{"compound": "O3Sr2Zn", "space_group": "Immm, no. 71", "method": "PBEsol", "V/N [Å^3/atom]": 14.3}
{"compound": "Mg3PbSeTe3", "space_group": "Pmm2, no. 25", "method": "PBEsol", "computed E_g^dir [eV]": 1.809}
{"compound": "BiFeO4", "space_group": "Cmmm, no. 65", "method": "LDA+U", "electronic density of states near the Fermi level (within about 0.4 eV) [states/eV per atom]": 0.144, "spin polarization ratio near the Fermi energy [%]": 48.48, "highest spin moment of any atom [μB]": 4.264}
{"compound": "delafossite CoO2Pd", "method": "LDA+U", "electronic density of states near the Fermi level (within about 0.2 eV) [states/eV per atom]": 0.117}